compound & symmetry & theory & remark & net magnetic moment [μB per atom] \\
\hline
Ga3Rh5O12 & P1 & r2SCAN & - & 0.0 \\
hexagonal Ta₂S & P6₃/mmc & optB86b-vdW & - & 0.0 \\
rhombohedral Mg₂SeS & R3m & r2SCAN & - & 0.0 \\
orthorhombic TlSr₂Sm₂Ni₂O₉ & Fmm2 & r2SCAN & 4f moments left out & 0.0 \\
rhombohedral K₂Pt₃SnS₆ & R-3m & optB86b-vdW & - & 0.0 \\
trigonal HfTa₁₁C₆ & P31m & r2SCAN & - & 0.0 \\
K10Sn(PO4)4 & P1 & r2SCAN+rVV10 & - & 0.0 \\
Ca7Pb6La2Ge6Si3O34 & Pm & r2SCAN & - & 0.0 \\
monoclinic TiO(SeO₃) & Pc & r2SCAN+rVV10 & - & 0.0 \\
Cs7LiPb8 & C2/c & r2SCAN+rVV10 & - & 0.0 \\
hexagonal TaAlB₄ & P6/mmm & r2SCAN+rVV10 & - & 0.0 \\
tetragonal ZnSnP₂ & P-4m2 & r2SCAN & - & 0.0 \\
orthorhombic CdZnAs₂ & Pca2₁ & r2SCAN & - & 0.0 \\
triclinic Li₃Sc₃Mo₄S₁₄ & P1 & r2SCAN & - & 0.0 \\
trigonal RbZr₅N₆ & P-3m1 & r2SCAN & - & 0.0 \\
cubic Y₂H₃F & Pn-3m & r2SCAN & - & 0.0 \\